Computed values

Ga + Zr system (two neutral atoms in free space), lowest-lying state found, rV(r)/(Z_1Z_2) in atomic units by scalar-relativistic r2SCAN (remark: not checked against measurements) -> screening function at r = 0.3 Å 0.134, screening function at r = 0.35 Å 0.105, screening function at r = 0.4 Å 0.0834, screening function at r = 0.45 Å 0.0669, screening function at r = 0.5 Å 0.0547, screening function at r = 0.6 Å 0.0359
Ni + Au system (two neutral atoms in free space), lowest-lying state found, rV(r)/(Z_1Z_2) in atomic units by scalar-relativistic r2SCAN (remark: not checked against measurements) -> screening function at r = 0.8 Å 0.0112, screening function at r = 0.9 Å 0.00755, screening function at r = 1 Å 0.00518, screening function at r = 1.1 Å 0.00356, screening function at r = 1.2 Å 0.00244, screening function at r = 1.3 Å 0.00165
Cl + Ir system (two neutral atoms in free space), lowest-lying state found, rV(r)/(Z_1Z_2) in atomic units by scalar-relativistic r2SCAN (remark: not checked against measurements; lacks spin-orbit coupling, which matters here) -> screening function at r = 1 Å 0.00691, screening function at r = 1.1 Å 0.00463, screening function at r = 1.2 Å 0.00307, screening function at r = 1.3 Å 0.00197, screening function at r = 1.4 Å 0.00120, screening function at r = 1.5 Å 0.000647
N + Br system (two neutral atoms in free space), lowest-lying state found, rV(r)/(Z_1Z_2) in atomic units by scalar-relativistic r2SCAN (remark: not checked against measurements) -> screening function at r = 0.4 Å 0.112, screening function at r = 0.45 Å 0.0909, screening function at r = 0.5 Å 0.0745, screening function at r = 0.6 Å 0.0519, screening function at r = 0.7 Å 0.0370, screening function at r = 0.8 Å 0.0257
B + C system (two neutral atoms in free space), lowest-lying state found, rV(r)/(Z_1Z_2) in atomic units by scalar-relativistic r2SCAN (remark: not checked against measurements) -> screening function at r = 0.6 Å 0.0817, screening function at r = 0.7 Å 0.0581, screening function at r = 0.8 Å 0.0370, screening function at r = 0.9 Å 0.0198, screening function at r = 1 Å 0.00672, screening function at r = 1.1 Å -0.00278
B + Kr system (two neutral atoms in free space), lowest-lying state found, rV(r)/(Z_1Z_2) in atomic units by scalar-relativistic r2SCAN (remark: not checked against measurements) -> screening function at r = 0.125 Å 0.413, screening function at r = 0.15 Å 0.358, screening function at r = 0.2 Å 0.274, screening function at r = 0.25 Å 0.219, screening function at r = 0.3 Å 0.181, screening function at r = 0.35 Å 0.149
K + Ca system (two neutral atoms in free space), lowest-lying state found, rV(r)/(Z_1Z_2) in atomic units by scalar-relativistic r2SCAN (remark: not checked against measurements) -> screening function at r = 0.5 Å 0.0789, screening function at r = 0.6 Å 0.0578, screening function at r = 0.7 Å 0.0433, screening function at r = 0.8 Å 0.0312, screening function at r = 0.9 Å 0.0225, screening function at r = 1 Å 0.0170
Ga + Ir system (two neutral atoms in free space), lowest-lying state found, rV(r)/(Z_1Z_2) in atomic units by scalar-relativistic r2SCAN (remark: not checked against measurements) -> screening function at r = 0.35 Å 0.0842, screening function at r = 0.4 Å 0.0654, screening function at r = 0.45 Å 0.0518, screening function at r = 0.5 Å 0.0414, screening function at r = 0.6 Å 0.0260, screening function at r = 0.7 Å 0.0166
N + Lu system (two neutral atoms in free space), lowest-lying state found, rV(r)/(Z_1Z_2) in atomic units by scalar-relativistic r2SCAN (remark: not checked against measurements) -> screening function at r = 0.2 Å 0.222, screening function at r = 0.25 Å 0.168, screening function at r = 0.3 Å 0.131, screening function at r = 0.35 Å 0.103, screening function at r = 0.4 Å 0.0809, screening function at r = 0.45 Å 0.0643
an isolated pair of neutral Y and Zr atoms, lowest electronic state found, the interaction energy over the bare nuclei's repulsion by scalar-relativistic r2SCAN (remark: not checked against measurements) -> screening function at r = 0.3 Å 0.129, screening function at r = 0.35 Å 0.101, screening function at r = 0.4 Å 0.0811, screening function at r = 0.45 Å 0.0661, screening function at r = 0.5 Å 0.0524, screening function at r = 0.6 Å 0.0344
an isolated pair of neutral Sr and Cd atoms, lowest electronic state found, the interaction energy over the bare nuclei's repulsion by scalar-relativistic r2SCAN (remark: not checked against measurements) -> screening function at r = 1.3 Å 0.00310, screening function at r = 1.4 Å 0.00230, screening function at r = 1.5 Å 0.00173, screening function at r = 1.6 Å 0.00131, screening function at r = 1.8 Å 0.000782, screening function at r = 2 Å 0.000485
an isolated pair of neutral Mo and Pd atoms, lowest electronic state found, the interaction energy over the bare nuclei's repulsion by scalar-relativistic r2SCAN (remark: not checked against measurements) -> screening function at r = 0.7 Å 0.0236, screening function at r = 0.8 Å 0.0157, screening function at r = 0.9 Å 0.0104, screening function at r = 1 Å 0.00696, screening function at r = 1.1 Å 0.00470, screening function at r = 1.2 Å 0.00317
Mg + Ni system (two neutral atoms in free space), lowest-lying state found, rV(r)/(Z_1Z_2) in atomic units by scalar-relativistic r2SCAN (remark: not checked against measurements) -> screening function at r = 1 Å 0.0105, screening function at r = 1.1 Å 0.00708, screening function at r = 1.2 Å 0.00481, screening function at r = 1.3 Å 0.00330, screening function at r = 1.4 Å 0.00226, screening function at r = 1.5 Å 0.00152
In + I system (two neutral atoms in free space), lowest-lying state found, rV(r)/(Z_1Z_2) in atomic units by scalar-relativistic r2SCAN (remark: not checked against measurements) -> screening function at r = 1.4 Å 0.00204, screening function at r = 1.5 Å 0.00145, screening function at r = 1.6 Å 0.00102, screening function at r = 1.8 Å 0.000449, screening function at r = 2 Å 0.000115, screening function at r = 2.2 Å -7.99e-05
Pd + Re system (two neutral atoms in free space), lowest-lying state found, rV(r)/(Z_1Z_2) in atomic units by scalar-relativistic r2SCAN (remark: not checked against measurements; lacks spin-orbit coupling, which matters here) -> screening function at r = 1.1 Å 0.00328, screening function at r = 1.2 Å 0.00219, screening function at r = 1.3 Å 0.00145, screening function at r = 1.4 Å 0.000949, screening function at r = 1.5 Å 0.000614, screening function at r = 1.6 Å 0.000384
Se + Pd system (two neutral atoms in free space), lowest-lying state found, rV(r)/(Z_1Z_2) in atomic units by scalar-relativistic r2SCAN (remark: not checked against measurements) -> screening function at r = 0.3 Å 0.128, screening function at r = 0.4 Å 0.0804, screening function at r = 0.45 Å 0.0647, screening function at r = 0.5 Å 0.0511, screening function at r = 0.6 Å 0.0332, screening function at r = 0.7 Å 0.0229
Mg + Ti system (two neutral atoms in free space), lowest-lying state found, rV(r)/(Z_1Z_2) in atomic units by scalar-relativistic r2SCAN (remark: not checked against measurements; r2SCAN's free Ti atom has a configuration that isn't the lowest in CCSD(T)) -> screening function at r = 1.4 Å 0.00510, screening function at r = 1.5 Å 0.00393, screening function at r = 1.6 Å 0.00300, screening function at r = 1.8 Å 0.00174, screening function at r = 2 Å 0.000950, screening function at r = 2.2 Å 0.000364
Se + Lu system (two neutral atoms in free space), lowest-lying state found, rV(r)/(Z_1Z_2) in atomic units by scalar-relativistic r2SCAN (remark: not checked against measurements) -> screening function at r = 0.8 Å 0.0113, screening function at r = 0.9 Å 0.00779, screening function at r = 1 Å 0.00543, screening function at r = 1.1 Å 0.00379, screening function at r = 1.2 Å 0.00266, screening function at r = 1.3 Å 0.00187
Zr + Pd system (two neutral atoms in free space), lowest-lying state found, rV(r)/(Z_1Z_2) in atomic units by scalar-relativistic r2SCAN (remark: not checked against measurements; r2SCAN's free Zr atom has a configuration that isn't the lowest in CCSD(T)) -> screening function at r = 1.6 Å 0.000436, screening function at r = 1.8 Å 6.4e-06, screening function at r = 2 Å -0.000188, screening function at r = 2.2 Å -0.000268
Ag + Ta system (two neutral atoms in free space), lowest-lying state found, rV(r)/(Z_1Z_2) in atomic units by scalar-relativistic r2SCAN (remark: not checked against measurements; lacks spin-orbit coupling, which matters here) -> screening function at r = 1.8 Å 0.000202, screening function at r = 2 Å 4.96e-05, screening function at r = 2.2 Å -3.27e-05, screening function at r = 2.4 Å -7.34e-05
Ni + Ta system (two neutral atoms in free space), lowest-lying state found, rV(r)/(Z_1Z_2) in atomic units by scalar-relativistic r2SCAN (remark: not checked against measurements; lacks spin-orbit coupling, which matters here) -> screening function at r = 1 Å 0.00447, screening function at r = 1.1 Å 0.00289, screening function at r = 1.2 Å 0.00184, screening function at r = 1.3 Å 0.00113, screening function at r = 1.4 Å 0.000660, screening function at r = 1.5 Å 0.000348
Rb + In system (two neutral atoms in free space), lowest-lying state found, rV(r)/(Z_1Z_2) in atomic units by scalar-relativistic r2SCAN (remark: not checked against measurements) -> screening function at r = 1.3 Å 0.00331, screening function at r = 1.4 Å 0.00248, screening function at r = 1.5 Å 0.00186, screening function at r = 1.6 Å 0.00140, screening function at r = 1.8 Å 0.000795, screening function at r = 2 Å 0.000449
Sn + Pb system (two neutral atoms in free space), lowest-lying state found, rV(r)/(Z_1Z_2) in atomic units by scalar-relativistic r2SCAN (remark: not checked against measurements) -> screening function at r = 0.9 Å 0.00855, screening function at r = 1 Å 0.00604, screening function at r = 1.1 Å 0.00424
Be + S system (two neutral atoms in free space), lowest-lying state found, rV(r)/(Z_1Z_2) in atomic units by scalar-relativistic r2SCAN (remark: not checked against measurements) -> screening function at r = 0.7 Å 0.0561, screening function at r = 0.8 Å 0.0426, screening function at r = 0.9 Å 0.0322, screening function at r = 1 Å 0.0229, screening function at r = 1.1 Å 0.0145, screening function at r = 1.2 Å 0.00758